DFT results

- 4H-carborundum (space group P6_3mc, hexagonal), Co_{C} defect, 4H polytype, quasi-cubic (k) C site, charge -1, Co relaxed off the site, like an interstitial beside a vacancy, no free-carrier scattering, averaged over directions: HSE06 (partly with r2SCAN force constants) + T-matrix and Boltzmann transport (remark: the same calculation in r2SCAN missed its lab check on dopants that give free carriers; the defect's scattering is probably a little low; rough, as it's largely extrapolated to long waves; from a small supercell, whose images affect the defect strongly) 300 K lattice thermal conductivity at a defect density of 1E21 cm-3 56.6 W/mK